First-principles data

[DLPNO-CCSD(T)/CBS//B3LYP-D4 plus ωB97M-V/SMD solvation] the aqueous cleavage of the Si-H bond of SiH(SiH3)F-H (a cluster model of silicon) by water, 3 further explicit waters, in pure water, associative path (remark: this method missed its lab check; the change with temperature is unreliable): lg(k/s⁻¹) per bond from Eyring theory in pure H2O at 80 °C = -0.8, lg(k/s⁻¹) per bond from Eyring theory in pure H2O at 160 °C = 0.3
[r²SCAN-D4/SMD//B3LYP-D4] low-k OSG Si-C scission by OH⁻(aq) with N(CH3)4⁺(aq) (cluster model Si(OSiH3)(OH)2-CH3), associative route in 1 M pre-associated etchant with 3 extra explicit solvent waters (remark: this method missed its lab check; the change with temperature is unreliable; B3LYP-D4 and ωB97M-V disagree, so the saddle may be misplaced): log₁₀(k_TST/s⁻¹) per bond (80 °C, [preassociated etchant] = 1 M) = -6.9
[r²SCAN-D4/SMD//B3LYP-D4] Si–O bond cleavage by HF in the low-k organosilicate cluster model Si(CH3)(OH)2-OSiH3 in aqueous solution, associative pathway, 4 additional explicit waters, etchant concentration 1 mol/L (remark: this method missed its lab check; the change with temperature is unreliable): per-bond log10 TST rate (rate in s⁻¹) for 1 M etchant at T = 80 °C = 2.4
[ωB97M-V/C-PCM//B3LYP-D4] Sc–O bond cleavage in Sc(OH)2(H2O)-OSc(OH)2(H2O) (a cluster model of Sc2O3) by HF2⁻ in aqueous solution, extra explicit waters: 3, etchant: 1 M, path: new group binds to the metal first (remark: this method missed its lab check; the metal has fewer neighbors than in many solids, so may react far more easily than its film; the metal may hold too few waters; ωB97M-V's barriers on metals are below measured ones; forms with a further bridge, which can be much lower, were left out): per-bond log10 TST rate (rate in s⁻¹) for 1 M etchant at T = 25 °C = 1.6
[ωB97M-V/SMD//B3LYP-D4] aqueous cleavage of the Si-O bond of Si(OSiH3)2(CH3)-OSiH3 (a cluster model of a low-k organosilicate) by water (helped by F⁻), associative pathway, 3 additional explicit waters, etchant concentration 1 mol/L (remark: this method missed its lab check; the change with temperature is unreliable): per-bond log10 TST rate (rate in s⁻¹) for 1 M etchant at T = 80 °C = -2.9
[r²SCAN-D4/SMD//B3LYP-D4] aqueous cleavage of the Si-O bond of Si(OH)2-O in the ring Si(OH)2O(SiH2O) (a cluster model of strained SiO2) by HO2⁻ (keeping its O-O bond), associative pathway, 3 additional explicit waters, etchant concentration 1 mol/L (remark: this method missed its lab check; the change with temperature is unreliable; another of the molecules may react from a side branch more easily): per-bond log10 TST rate (rate in s⁻¹) for 1 M etchant at T = 80 °C = 8.2
[PBE0-D3(BJ)/SMD//B3LYP-D4] oxidative attack of ClO⁻ on the Si–Si bond of the Si(SiH3)2F–SiH3 cluster model of Si in water, 3 extra explicit H2O, [etchant] = 1 M, multistep oxidation pathway (remark: this method missed its lab check; the change with temperature is unreliable; rough, as its top isn't a saddle; only the oxidant's O transfer was searched, and its Cl transfer may be much faster): per-bond log10 TST rate (rate in s⁻¹) for 1 M etchant at T = 80 °C = 5.4
[PBE0-D3(BJ)/SMD//B3LYP-D4] aqueous cleavage of the Si-H bond of Si-H at a corner of a ten-atom cage cut from silicon and capped with H, as on a (111) face (a cluster model of silicon) by OH⁻ with N(CH3)4⁺, associative route in 1 M pre-associated etchant with 3 extra explicit solvent waters (remark: this method missed its lab check; the change with temperature is unreliable): log₁₀(k_TST/s⁻¹) per bond (80 °C, [preassociated etchant] = 1 M) = 1.3
[PBE0-D3(BJ)/SMD//B3LYP-D4] HCl-assisted oxidation by H2O2 in water of the Ge-Si bond in a GeH(OH)2-SiH3 cluster representing SiGe, microsolvated by 3 additional waters, 1 M etchant with its components preassociated, oxidation via a stepwise route (remark: this method missed its lab check; the change with temperature is unreliable; ωB97M-V's barriers for Ge and SiGe are far above those from measured etch rates): log₁₀(k_TST/s⁻¹) per bond (80 °C, [preassociated etchant] = 1 M) = 1.4
[ωB97M-V/C-PCM//B3LYP-D4] H3PO4-assisted Si-Ge hydrolysis step in aqueous etching of SiGe (modeled by the SiH(GeH3)2-GeH3 cluster), 3 more waters included explicitly, 1 mol dm⁻³ etchant, proceeds directly with no adduct (remark: this method missed its lab check; the change with temperature is unreliable; ωB97M-V's barriers for Ge and SiGe are far above those from measured etch rates): per-bond log10 TST rate (rate in s⁻¹) for 1 M etchant at T = 80 °C = -9.4, per-bond log10 TST rate (rate in s⁻¹) for 1 M etchant at T = 160 °C = -7.1
[PBE0-D3(BJ)/SMD//B3LYP-D4] the aqueous oxidation of the Si-Ge bond of Si(OH)F2-GeH3 (a cluster model of SiGe) by HO2⁻, 3 further explicit waters, etchant at 1 mol/L, multistep oxidation (remark: this method missed its lab check; the change with temperature is unreliable; another of the molecules may react from a side branch more easily; rough, as its top isn't a saddle; ωB97M-V's barriers for Ge and SiGe are far above those from measured etch rates): per-bond log10 TST rate (rate in s⁻¹) for 1 M etchant at T = 80 °C = 5.7
[r²SCAN-D4/SMD//B3LYP-D4] aqueous oxidation of the Si-H bond of Si(SiH3)(NH2)(OH)-H (a cluster model of silicon with nitrogen) by HO2⁻, 3 extra explicit H2O, [etchant] = 1 M, multistep oxidation pathway (remark: this method missed its lab check; the change with temperature is unreliable; probably overstates the barrier, as another protonated group would leave first; B3LYP-D4 and ωB97M-V disagree, so the saddle may be misplaced): per-bond log10 TST rate (rate in s⁻¹) for 1 M etchant at T = 80 °C = 7.2
[DLPNO-CCSD(T)/CBS//B3LYP-D4 plus ωB97M-V/SMD solvation] Si–O bond cleavage in Si(OSiH3)F2-OSiH3 (a cluster model of SiO2) by OH⁻ in aqueous solution, associative pathway, 2 additional explicit waters, etchant concentration 1 mol/L (remark: this method missed its lab check; the change with temperature is unreliable): per-bond log10 TST rate (rate in s⁻¹) for 1 M etchant at T = 80 °C = 3.7
[PBE0-D3(BJ)/SMD//B3LYP-D4] NH3-assisted Ge-Si hydrolysis step in aqueous etching of SiGe (modeled by the GeH(SiH3)(OH)-SiH3 cluster), associative pathway, 3 additional explicit waters, etchant concentration 1 mol/L (remark: this method missed its lab check; the change with temperature is unreliable; ωB97M-V's barriers for Ge and SiGe are far above those from measured etch rates): per-bond log10 TST rate (rate in s⁻¹) for 1 M etchant at T = 80 °C = -6.4
[PBE0-D3(BJ)/SMD//B3LYP-D4] aqueous cleavage of the Hf-O bond of Hf(OH)3-OZr(OH)3 (a cluster model of doped or mixed HfO2) by F⁻, extra explicit waters: 3, etchant: 1 M, path: new group binds to the metal first (remark: this method missed its lab check; the metal has fewer neighbors than in many solids, so may react far more easily than its film; the metal may hold too few waters; ωB97M-V's barriers on metals are below measured ones; forms with a further bridge, which can be much lower, were left out): per-bond log10 TST rate (rate in s⁻¹) for 1 M etchant at T = 25 °C = 4.0
[ωB97M-V/C-PCM//B3LYP-D4] hydrolysis by water of the Si-Si bond of SiH3-SiH3 in aqueous solution (cluster model of silicon), cluster-continuum, 1 added explicit waters, pure H2O, direct pathway without adduct intermediate (remark: this method missed its lab check; the change with temperature is unreliable): lg(k/s⁻¹) per bond from Eyring theory in pure H2O at 80 °C = -11.4, lg(k/s⁻¹) per bond from Eyring theory in pure H2O at 160 °C = -8.0
[LC-ωPBE-D3(BJ)/SMD//B3LYP-D4] aqueous oxidation of the Si-H bond of Si(SiH3)(CH3)(OH)-H (a cluster model of silicon with carbon) by peracetic acid, 3 extra explicit H2O, [etchant] = 1 M, multistep oxidation pathway (remark: this method missed its lab check; the change with temperature is unreliable): per-bond log10 TST rate (rate in s⁻¹) for 1 M etchant at T = 80 °C = -7.4
[LC-ωPBE-D3(BJ)/SMD//B3LYP-D4] the aqueous cleavage of the Si-O bond of Si(OH)2-O in the ring Si(OH)2O(SiH2O)3 (a cluster model of SiO2) by OH⁻ with N(CH3)4⁺, 3 further explicit waters, etchant at 1 mol/L, its parts already together, associative path (remark: this method missed its lab check; the change with temperature is unreliable): log₁₀(k_TST/s⁻¹) per bond (80 °C, [preassociated etchant] = 1 M) = 4.4
[DLPNO-CCSD(T)/CBS//B3LYP-D4 plus ωB97M-V/SMD solvation] the aqueous oxidation of the Si-Si bond of SiF3-SiH2OH (a cluster model of silicon) by HO2⁻, 3 further explicit waters, etchant at 1 mol/L, multistep oxidation (remark: this method missed its lab check; the change with temperature is unreliable): per-bond log10 TST rate (rate in s⁻¹) for 1 M etchant at T = 80 °C = 3.0
[PBE0-D3(BJ)/SMD//B3LYP-D4] aqueous H2SO5 oxidizing the Si-Si bond of the silicon model cluster SiH3-SiH3, 1 mol dm⁻³ preassociated etchant, 3 further water molecules treated explicitly, oxidation in one elementary step (remark: this method missed its lab check): log₁₀(k_TST/s⁻¹) per bond (25 °C, [preassociated etchant] = 1 M) = -7.9
[PBE0-D3(BJ)/SMD//B3LYP-D4] Hf–O bond cleavage in Hf(OH)3-OHf(OH)3 (a cluster model of HfO2) by OH⁻ in aqueous solution, explicit solvation by 4 extra waters, 1 molar etchant, hydrolytic mechanism (remark: this method missed its lab check; the change with temperature is unreliable; the metal has fewer neighbors than in many solids, so may react far more easily than its film; the metal may hold too few waters; ωB97M-V's barriers on metals are below measured ones; forms with a further bridge, which can be much lower, were left out): per-bond log10 TST rate (rate in s⁻¹) for 1 M etchant at T = 80 °C = 4.2
[DLPNO-CCSD(T)/CBS//B3LYP-D4 plus ωB97M-V/SMD solvation] the aqueous cleavage of the Si-As bond of SiF3-AsH2 (a cluster model of arsenic-doped silicon) by HF, 3 further explicit waters, etchant at 1 mol/L, associative path (remark: this method missed its lab check; the change with temperature is unreliable): per-bond log10 TST rate (rate in s⁻¹) for 1 M etchant at T = 80 °C = 2.5
[ωB97M-V/C-PCM//B3LYP-D4] aqueous cleavage of the Si-H bond of Si-H at a corner of a ten-atom cage cut from silicon and capped with H, as on a (111) face (a cluster model of silicon) by NH2O⁻, associative pathway, 3 additional explicit waters, etchant concentration 1 mol/L (remark: this method missed its lab check; the change with temperature is unreliable): per-bond log10 TST rate (rate in s⁻¹) for 1 M etchant at T = 80 °C = -3.0
[r²SCAN-D4/SMD//B3LYP-D4] the aqueous cleavage of the Cd-Se bond of Cd(OH)(H2O)2-SeH (a cluster model of CdSe) by acid hydrolysis with H3O⁺, 3 further explicit waters, etchant at 1 mol/L, hydrolysis (remark: this method missed its lab check; the change with temperature is unreliable; a structure keeps a stray imaginary mode; the metal has fewer neighbors than in many solids, so may react far more easily than its film; the metal may hold too few waters; ωB97M-V's barriers on metals are below measured ones): per-bond log10 TST rate (rate in s⁻¹) for 1 M etchant at T = 80 °C = 5.6, per-bond log10 TST rate (rate in s⁻¹) for 1 M etchant at T = 160 °C = 7.0
[r²SCAN-D4/SMD//B3LYP-D4] scission by aqueous HF2⁻ of the Zr–N bond in a ZrF3-NHZr(OH)3 cluster modeling the oxidized surface of zirconium nitride, extra explicit waters: 3, etchant: 1 M, path: new group binds to the metal first (remark: this method missed its lab check; the change with temperature is unreliable; the metal has fewer neighbors than in many solids, so may react far more easily than its film; the metal may hold too few waters; ωB97M-V's barriers on metals are below measured ones; forms with a further bridge, which can be much lower, were left out): per-bond log10 TST rate (rate in s⁻¹) for 1 M etchant at T = 80 °C = 4.3
[r²SCAN-D4/SMD//B3LYP-D4] HBr-induced splitting of Al(OH)2(H2O)-NHAl(OH)2(H2O) (AlN model cluster) at its Al–N bond under aqueous conditions, explicit solvation by 3 extra waters, 1 molar etchant in preassociated form, bond from metal to entering group formed first (remark: this method missed its lab check; the change with temperature is unreliable; the metal has fewer neighbors than in many solids, so may react far more easily than its film; the metal may hold too few waters; ωB97M-V's barriers on metals are below measured ones; forms with a further bridge, which can be much lower, were left out): log₁₀(k_TST/s⁻¹) per bond (80 °C, [preassociated etchant] = 1 M) = 1.6
[ωB97M-V/C-PCM//B3LYP-D4] aqueous cleavage of the Si-N bond of SiCl(OH)2-NHSiH3 (a cluster model of nitride with leftover Cl) by HF2⁻ with NH4⁺, associative route in 1 M pre-associated etchant with 3 extra explicit solvent waters (remark: this method missed its lab check; the change with temperature is unreliable; ωB97M-V's Si-N barriers are far below those from measured etch rates): log₁₀(k_TST/s⁻¹) per bond (80 °C, [preassociated etchant] = 1 M) = 5.6
[r²SCAN-D4/SMD//B3LYP-D4] aqueous-phase hydrolysis of the Hf-O linkage by H3O⁺ in the Hf(OH)3-OHf(OH)3 cluster representing HfO2, explicit solvation by 4 extra waters, 1 molar etchant, hydrolytic mechanism (remark: this method missed its lab check; the change with temperature is unreliable; the metal has fewer neighbors than in many solids, so may react far more easily than its film; the metal may hold too few waters; ωB97M-V's barriers on metals are below measured ones; forms with a further bridge, which can be much lower, were left out): per-bond log10 TST rate (rate in s⁻¹) for 1 M etchant at T = 80 °C = 4.9, per-bond log10 TST rate (rate in s⁻¹) for 1 M etchant at T = 160 °C = 6.3
[LC-ωPBE-D3(BJ)/SMD//B3LYP-D4] H3PO4-assisted Si-O hydrolysis step in aqueous etching of SiO2 (modeled by the SiF3-OSiF3 cluster), associative pathway, 3 additional explicit waters, etchant concentration 1 mol/L (remark: this method missed its lab check; the change with temperature is unreliable): per-bond log10 TST rate (rate in s⁻¹) for 1 M etchant at T = 80 °C = 6.2, per-bond log10 TST rate (rate in s⁻¹) for 1 M etchant at T = 160 °C = 5.6
[ωB97M-V/SMD//B3LYP-D4] HCl-induced splitting of Sc(OH)2(H2O)-NHSc(OH)2(H2O) (ScN model cluster) at its Sc–N bond under aqueous conditions, explicit solvation by 3 extra waters, 1 molar etchant in preassociated form, bond from metal to entering group formed first (remark: this method missed its lab check; the change with temperature is unreliable; the metal has fewer neighbors than in many solids, so may react far more easily than its film; the metal may hold too few waters; ωB97M-V's barriers on metals are below measured ones; forms with a further bridge, which can be much lower, were left out): log₁₀(k_TST/s⁻¹) per bond (80 °C, [preassociated etchant] = 1 M) = 2.3
[DLPNO-CCSD(T)/CBS//B3LYP-D4 plus ωB97M-V/SMD solvation] the aqueous cleavage of the Ge-Si bond of GeH2(SiH3)-SiH3 (a cluster model of SiGe) by F⁻, no further explicit waters, etchant at 1 mol/L, direct path with no adduct (remark: this method missed its lab check; the change with temperature is unreliable; rough, as its top isn't a saddle; with so few waters the barrier may be far off; ωB97M-V's barriers for Ge and SiGe are far above those from measured etch rates): per-bond log10 TST rate (rate in s⁻¹) for 1 M etchant at T = 80 °C = -2.9
[LC-ωPBE-D3(BJ)/SMD//B3LYP-D4] aqueous Si(OH)3-Ge(GeH3)3 + F⁻ reaction (Si–Ge cleavage, SiGe cluster model), associative pathway, 3 additional explicit waters, etchant concentration 1 mol/L (remark: this method missed its lab check; the change with temperature is unreliable; ωB97M-V's barriers for Ge and SiGe are far above those from measured etch rates): per-bond log10 TST rate (rate in s⁻¹) for 1 M etchant at T = 80 °C = 4.0